First-principles data

formula & case & method & remark & result \\
\hline
near-interface C_Si defect in Al$_2$O$_3$/4H-SiC(0001) & in 4H-SiC, 0.6 Å from C-face Al$_2$O$_3$/4H-SiC(000$\bar{1}$) interface 2, site coordinated by 4 C & r²SCAN & one site in one model; includes a wider rearrangement of the stack; the same calculation in HSE06 missed its lab check & position of the +2/+1 charge transition level relative to the valence-band maximum of 4H-SiC 1.15 eV; position of the +1/-1 charge transition level relative to the valence-band maximum of 4H-SiC 1.02 eV \\
V_C near the interface of SiO$_2$ on polar 4H-SiC surfaces (interface model 3) & 4H-SiC(000$\bar{1}$) C face against SiO$_2$, interface 2, 0.7 Å into the 4H-SiC, 4 Si nearest neighbours & TASK & one site in one model; one charge is only metastable; the defect moves or rebonds away from this site; includes a wider rearrangement of the stack; the same calculation in HSE06 missed its lab check & position of the +1/0 charge transition level relative to the valence-band maximum of 4H-SiC -1.04 eV; position of the 0/-1 charge transition level relative to the valence-band maximum of 4H-SiC 5.20 eV; position of the 0/-2 charge transition level relative to the valence-band maximum of 4H-SiC 3.96 eV \\